Task: estimate the r2SCAN ΔSCF on r2SCAN+rVV10 geometries result for a C atom (bonded to H, N and 2 C; one of 2 alike) of intact adsorbed SiH3(NiPr2) on clean (010) face of orthorhombic NiSi (Pnma, shortest axis b) (surface coverage 0.89 nm⁻²) (remark: its lab check passed, but had no case like this; the thin slab distorts; the surface is metastable, as it has a lower form).
Answer: C 1s core-level binding energy relative to E$_{F}$ (calibrated against one experimental peak) 286.21 eV

Q: What does r2SCAN ΔSCF on r2SCAN+rVV10 geometries give for a C atom (in C5HF6O2; bonded to O and 2 C; one of 2 alike) of reacted hexafluoroacetylacetone (enol) (split into C5HF6O2 (on Si) and H (on O)) on amorphous SiO$_{2}$ after drying, with 1.4 free OH/nm² and exposed, strained Si centers (surface coverage 0.69 nm⁻²) (remark: its lab check passed, but had no case like this; one small patch, and a learned potential made the glass; the surface is metastable, as it has a lower form; other products may be lower)?
A: The carbon 1s ionisation energy referred to the adsorbate-free surface's vacuum level after calibration against a single measured line is 293.79 eV.

Q: What does PBEsol ΔSCF on r2SCAN+rVV10 geometries give for a C atom (in C10H24MoN3; bonded to N and 3 C; one of 2 alike) of the adsorbed product of the step O-H* + Mo(NtBu)2(NMe2)2 → O-Mo(NtBu)2(NMe2)* + HNMe2 on surface-hydroxylated (0001) α-Al$_{2}$O$_{3}$ (areal density of bridging OH = 15.3 nm⁻²) (surface coverage 0.73 nm⁻²) (remark: its lab check passed, but had no case like this; the product may have lower forms)?
A: The carbon 1s ionisation energy referred to the adsorbate-free surface's vacuum level after calibration against a single measured line is 290.59 eV.

Task: estimate the RPBE ΔSCF on r2SCAN+rVV10 geometries result for a C atom (bonded to O and 2 C, and to Ru of the surface; C-O 1.39 Å, C-C 1.47 to 1.52 Å, C-surface Ru 2.19 Å) of intact adsorbed hexafluoroacetylacetone (enol) on clean Ru(0001) surface (surface coverage 0.99 nm⁻²) (remark: its lab check passed, but had no case like this).
Answer: C 1s core-level binding energy relative to E$_{F}$ (calibrated against one experimental peak) 285.25 eV